Simulation summary

r2SCAN run on sinoite (disilicon dinitride oxide), complex of an O-on-N antisite defect and a N vacancy, most stable configuration of each charge state (remark: not checked against measurements) finished: relaxation volume (charge -2, Fermi level at the valence band top) = 8.9 Å³, relaxation volume (charge -2, Fermi level at the conduction band bottom) = -12.4 Å³, slope of the formation energy with tensile biaxial strain in the (001) plane (charge -2, Fermi level at the valence band top) = -127 meV/%, slope of the formation energy with tensile strain under uniaxial stress along [100] (charge -2, Fermi level at the valence band top) = -30 meV/%
HSE06 on r2SCAN geometries run on indium zinc oxide (amorphous, 2 In per 1 Zn), O atom (bonded to 4 In; 3.76 Å from the defect) at interstitial H (charge -1; as H on metal; nearest metals Zn at 1.6 Å, Zn at 1.7 Å, In at 3.0 Å, Zn at 3.3 Å and In at 3.4 Å) (remark: such values missed their lab check; a learned potential made the glass; usually not the lowest form at this charge) finished: quadrupole coupling C_Q of ¹⁷O = -1.42 MHz
r2SCAN+rVV10 run on TiO2 in the rutile structure, (111)-oriented film, pseudomorphic on RuO2, C2/m symmetry, axes of the ideal rutile cell with a ≤ b (remark: not checked against measurements) finished: lattice constant a = 4.533 Å, lattice constant b = 4.533 Å, lattice constant c = 2.983 Å, volume per formula unit = 30.64 Å³, largest deviation of a cell angle from 90° = 1.7 degrees
r2SCAN+rVV10 run on bare Cu(111), Br atom (bonded to 3 Cu of the surface; one of 2 alike) of reacted GeBr4 (split into Br2Ge (on Cu) and 2 × Br (on Cu)), coverage 1.14 per nm² (remark: other products may be lower) finished: shortest bond length Br-Cu (to the surface) = 2.49 Å, longest bond length Br-Cu (to the surface) = 2.52 Å, height above the adsorbate-free surface's top heavy atom = 2.0 Å
HSE06 run on zinc-blende GaAs (F-43m), Co on Ga's site, in its lowest form at each charge finished: isotropic principal value of the elastic dipole (positive if it expands the crystal) (charge -1, Fermi level at the valence band top) = -1.0 eV
HSE06-D3(BJ)//r2SCAN+rVV10 run on dehydrated surface of amorphous SiO2 bearing strained, exposed Si centers and 1.4 free OH groups per square nanometer, SiH3Cl adsorbed, lateral cell area: 1.45 nm² (remark: not checked against measurements; one patch of a glass that a learned potential made; the slab has a lower form) finished: molecular adsorption energy (negative if bound) = -0.55 eV
PBEsol ΔSCF on r2SCAN+rVV10 geometries run on amorphous Al2O3 with 7.2 OH per nm², Xe atom (no bond to the surface) of reacted XeF2 (split into Xe (with no bond to the surface) and 2 × F (on Al)), coverage 0.90 per nm² (remark: its lab check passed, but had no case like this; one small patch, and a learned potential made the glass; the surface is metastable, as it has a lower form; other products may be lower) finished: core-level Xe 3d5/2 binding energy (from the vacuum level of the adsorbate-free surface, calibrated to one measured line) = 675.63 eV
DD-RSH-CAM run on wurtzite zinc oxide (P63mc), Sc substituting for Zn finished: distance from the Sc atom to its nearest neighbour, O (charge +1) = 1.97 Å, displacement of the Sc atom from the lattice site (charge +1) = 0.03 Å
transition-state theory on r2SCAN+rVV10 run on bare Mo(110) slab, reaction MoOCl4 → MoOCl3* + Cl* at a full inhibitor layer of trimethoxy(propyl)silane (bound by Si(nPr)(OMe)3 → SiC5H13O2* + CH2O* + ½ H2; 2.0 per nm²), less one molecule per cell,, 10 Pa gas pressure, 1.54 nm² cell (remark: not checked against measurements; an upper limit; with estimated vibrations) finished: log10 of the net rate per site in s⁻¹, ignoring competing reactions (250 °C) = 4.2, log10 of the net rate per site in s⁻¹, ignoring competing reactions (400 °C) = 4.1, log10 of the net rate per site in s⁻¹, ignoring competing reactions (550 °C) = 4.1
harmonic transition-state theory on optB88-vdW//rev-vdW-DF2 run on decomposition of adsorbed SiH2OCH(CH2N(CH3)2)(CH3) to adsorbed SiHOCH(CH2N(CH3)2)(CH3) and an adsorbed hydrogen atom on the silicon-terminated (111) surface of NiSi2 (remark: the same calculation in rev-vdW-DF2 missed its lab check on barriers) finished: log10 of the forward rate constant in s⁻¹ (200 °C) = 2.9, log10 of the forward rate constant in s⁻¹ (300 °C) = 4.7, log10 of the forward rate constant in s⁻¹ (400 °C) = 6.0, log10 of the backward rate constant in s⁻¹ (300 °C, per site at unit coverages) = 7.8
LDA run on polar orthorhombic (Pca21) Hf0.5Zr0.5O2 with B on 6.25% of the cation sites and compensating vacancies on 1.56% of the O sites, stress-free, one quasi-random Hf15Zr15B2O63 cell, single domain, axis 1 the long one and 3 along the polarization as counted from fluorite (remark: not checked against measurements) finished: piezoelectric constant e33 = -1.29 C/m², piezoelectric constant e31 = -0.53 C/m², piezoelectric constant e32 = -1.04 C/m², piezoelectric constant e15 = 0.05 C/m², piezoelectric constant e24 = 0.71 C/m²
transition-state theory on r2SCAN+rVV10 run on bare Ru(0001) slab, reaction Ru(dmpd)2 → C14H21Ru* + H* (by C-H scission; Ru(dmpd)2 = bis(2,4-dimethylpentadienyl)ruthenium) at a full inhibitor layer of bis(dimethylamino)dimethylsilane (bound by SiMe2(NMe2)2 → SiC6H17N2* + ½ H2; 1.9 per nm²), less one molecule per cell,, 10 Pa gas pressure, 1.57 nm² cell (remark: not checked against measurements; a higher saddle may lie on the way; a spectator ligand has slipped on or left its metal; an unconfirmed saddle; assumes that the H is carried off; the inhibitors move aside, over an unknown barrier; with estimated vibrations) finished: log10 of the net rate per site in s⁻¹, ignoring competing reactions (150 °C) = 4.2, log10 of the net rate per site in s⁻¹, ignoring competing reactions (250 °C) = 4.1, log10 of the net rate per site in s⁻¹, ignoring competing reactions (350 °C) = 4.1